Computed values

## CaZnGe2N4 (#82), temp. 600 K
r2SCAN meta-GGA results
cubic anharmonicity of the forces at classical thermal amplitudes as a percentage of the harmonic term: 20
percentage of the inverse lifetime of heat-carrying phonons due to four-phonon collisions: 14
off-diagonal contribution to lattice thermal conductivity in percent: 7

## vanadium antimonate (#109), temp. 300 K
r2SCAN meta-GGA results
cubic anharmonicity of the forces at classical thermal amplitudes as a percentage of the harmonic term: 13
percentage of the inverse lifetime of heat-carrying phonons due to four-phonon collisions: 2
off-diagonal contribution to lattice thermal conductivity in percent: 2

## magnesium tantalum oxide (Mg2Ta2O7) (#2), temp. 600 K
r2SCAN meta-GGA results
cubic anharmonicity of the forces at classical thermal amplitudes as a percentage of the harmonic term: 20
percentage of the inverse lifetime of heat-carrying phonons due to four-phonon collisions: 16
off-diagonal contribution to lattice thermal conductivity in percent: 31

## cerium copper sulfide (CeCuS2) (#14), temp. 300 K
r2SCAN meta-GGA results
cubic anharmonicity of the forces at classical thermal amplitudes as a percentage of the harmonic term: 21
percentage of the inverse lifetime of heat-carrying phonons due to four-phonon collisions: 25
off-diagonal contribution to lattice thermal conductivity in percent: 23